1. amorphous SiO₂ with a surface Si-CH₃ density of 4.1 nm⁻², etch step (*O)3Si(CH3) + HF(g) + NH3(g) → (*O)3SiF + CH4(g) + NH3(g) (HF replacing CH3, with NH3 as the proton's relay), scission of the 1.85 Å bond at the Si with starting bonds Si-O 1.62, 1.64, 1.67 Å and Si-C 1.85 Å, in-plane cell area 1.45 nm²: transition-state theory on rev-vdW-DF2//r2SCAN+rVV10 (remark: r2SCAN+rVV10 missed its lab check on barriers; a lower path may exist; may include the release of crowding strain; one patch of a glass that a learned potential made; one site of one small amorphous model) log10 of the rate constant of crossing the barrier in s⁻¹ (from the adsorbed state, 25 °C) -23.6, log10 of the rate constant of crossing the barrier in s⁻¹ (from the adsorbed state, 250 °C) -8.7, log10 of the rate constant of crossing the barrier in s⁻¹ (from the adsorbed state, 600 °C) -0.8
2. InGaZnO₄ in a low-density amorphous state at 5.24 g/cm³, Ga atom (bonded to 4 O; 2.60 Å from the defect) at an O vacancy (charge +2; the missing O was bonded to 2 Ga and 2 Zn; nearest metals Zn at 1.8 Å, Zn at 2.5 Å, Ga at 2.5 Å, Ga at 2.6 Å and Zn at 3.5 Å): HSE06 on r2SCAN geometries (remark: such values missed their lab check; a learned potential made the glass; includes a lasting rearrangement of the glass) quadrupole coupling C_Q of ⁷¹Ga -11.8 MHz
3. α-AlF₃, (11-20) surface, reaction Al(Me2amd)* + F* + H(Me2amd)(g) → Al(Me2amd)2* + HF(g) (Me2amd = N,N'-dimethylacetamidinate) at a top Al atom (originally bonded to 5 F), in-plane supercell area: 1.39 nm2: rev-vdW-DF2//r2SCAN+rVV10 (remark: not checked against measurements) reaction energy of the ligand's uptake -0.29 eV
4. bare Ru(0001), HfCl4 adsorbed on a full inhibitor layer of CF3COOH (bound by CF3COOH → C2O2F3* + ½ H2; 6.3 per nm²), less one molecule per cell,, 1.57 nm² cell: transition-state theory on optB88-vdW//r2SCAN+rVV10 (remark: not checked against measurements; with estimated vibrations) log10 of the rate constant of molecular desorption in s⁻¹ (150 °C) 12.7